Simulation summary

non-crystalline SiO₂ with 4.1 surface OH groups per square nanometer, bis(acetylacetonato)dicarbonylruthenium adsorbed on a full inhibitor layer of acetic acid (bound by AcOH + OH* → C2H3O2* + H2O; 3.4 per nm²), 1.45 nm² periodic slab model / transition-state theory on r2SCAN+rVV10 (remark: not checked against measurements; crowded by its periodic images; one patch of a glass that a learned potential made; the slab has a lower form; with estimated vibrations) / Arrhenius activation energy for molecular desorption (250 °C) 0.95 eV / log₁₀ of the Arrhenius prefactor for desorption of the intact molecule, in s⁻¹, at 250 °C 18.7 / log10 of the molecular desorption rate constant in s⁻¹ at 150 °C 7.4 / log10 of the molecular desorption rate constant in s⁻¹ at 250 °C 9.6 / log10 of the molecular desorption rate constant in s⁻¹ at 350 °C 11.0
a-Si₃N₄ with 4.3 NH₂/nm² and 4.3 NH/nm², (cyclopentadienyl)tris(dimethylamido)hafnium adsorbed on a full inhibitor layer of butylamine (bound by BuNH2 → C4H11N*; 1.7 per nm²), less one molecule per cell,, 1.16 nm² periodic slab model / transition-state theory on r2SCAN+rVV10 (remark: not checked against measurements; one patch of a glass that a learned potential made; the slab has a lower form; with estimated vibrations) / Arrhenius activation energy for molecular desorption (250 °C) 1.06 eV / log₁₀ of the Arrhenius prefactor for desorption of the intact molecule, in s⁻¹, at 250 °C 19.1 / log10 of the molecular desorption rate constant in s⁻¹ at 150 °C 6.5 / log10 of the molecular desorption rate constant in s⁻¹ at 250 °C 8.9 / log10 of the molecular desorption rate constant in s⁻¹ at 350 °C 10.5
clean W(110) surface, bis(tert-butylimido)bis(dimethylamido)molybdenum adsorbed on a full inhibitor layer of ethanol (bound by EtOH → C2H5O* + ½ H2; 6.7 per nm²), 1.48 nm² periodic slab model / transition-state theory on optB88-vdW//r2SCAN+rVV10 (remark: not checked against measurements; with estimated vibrations) / Arrhenius activation energy for molecular desorption (250 °C) 0.96 eV / log10 of the molecular desorption rate constant in s⁻¹ at 150 °C 8.3 / log10 of the molecular desorption rate constant in s⁻¹ at 250 °C 10.5 / log10 of the molecular desorption rate constant in s⁻¹ at 350 °C 12.0
clean Ru(0001) surface, RuO4 adsorbed on a full inhibitor layer of trichloro(propyl)silane (bound by Si(nPr)Cl3 → SiC3H7Cl* + 2 Cl*; 1.3 per nm²), 1.57 nm² periodic slab model / transition-state theory on r2SCAN+rVV10 (remark: not checked against measurements; with estimated vibrations) / Arrhenius activation energy for molecular desorption (250 °C) 4.68 eV / log₁₀ of the Arrhenius prefactor for desorption of the intact molecule, in s⁻¹, at 250 °C 17.7 / log10 of the molecular desorption rate constant in s⁻¹ at 150 °C -38.0 / log10 of the molecular desorption rate constant in s⁻¹ at 250 °C -27.4 / log10 of the molecular desorption rate constant in s⁻¹ at 350 °C -20.1
non-crystalline HfO₂ with 6.7 surface OH groups per square nanometer, acetic acid adsorbed, 1.19 nm² periodic slab model / transition-state theory on ωB97M-V//r2SCAN+rVV10 (remark: not checked against measurements; one patch of a glass that a learned potential made) / Arrhenius activation energy for molecular desorption (250 °C) 1.24 eV / log10 of the molecular desorption rate constant in s⁻¹ at 150 °C 2.7 / log10 of the molecular desorption rate constant in s⁻¹ at 250 °C 5.6 / log10 of the molecular desorption rate constant in s⁻¹ at 350 °C 7.5 / log10 of the molecular desorption rate constant in s⁻¹ at 450 °C 8.8
TiN(100) (clean surface), Mo(C6H6)2 adsorbed, 1.16 nm² periodic slab model / transition-state theory on rev-vdW-DF2//r2SCAN+rVV10 (remark: not checked against measurements; a structure isn't fully relaxed) / Arrhenius activation energy for molecular desorption (250 °C) 0.62 eV / log10 of the molecular desorption rate constant in s⁻¹ at 150 °C 8.7 / log10 of the molecular desorption rate constant in s⁻¹ at 250 °C 10.1 / log10 of the molecular desorption rate constant in s⁻¹ at 350 °C 11.0 / log10 of the molecular desorption rate constant in s⁻¹ at 450 °C 11.7
non-crystalline Al₂O₃ with 7.2 surface OH groups per square nanometer, MoO2Cl2 adsorbed on a full inhibitor layer of 1,2-ethanedithiol (bound by ethanedithiol + OH* → C2H5S2* + H2O; 2.7 per nm²), less one molecule per cell,, 1.11 nm² periodic slab model / transition-state theory on ωB97M-V//r2SCAN+rVV10 (remark: not checked against measurements; one patch of a glass that a learned potential made; the slab has a lower form; with estimated vibrations) / Arrhenius activation energy for molecular desorption (400 °C) 1.41 eV / log10 of the molecular desorption rate constant in s⁻¹ at 250 °C 5.2 / log10 of the molecular desorption rate constant in s⁻¹ at 400 °C 8.2 / log10 of the molecular desorption rate constant in s⁻¹ at 550 °C 10.1
bare Cu(111), trimethoxy(propyl)silane adsorbed, 1.48 nm² cell / transition-state theory on optB88-vdW//r2SCAN+rVV10 (remark: not checked against measurements) / Arrhenius activation energy for molecular desorption (250 °C) 1.01 eV / log10 of the molecular desorption rate constant in s⁻¹ at 150 °C 6.6 / log10 of the molecular desorption rate constant in s⁻¹ at 250 °C 8.9 / log10 of the molecular desorption rate constant in s⁻¹ at 350 °C 10.5 / log10 of the molecular desorption rate constant in s⁻¹ at 450 °C 11.6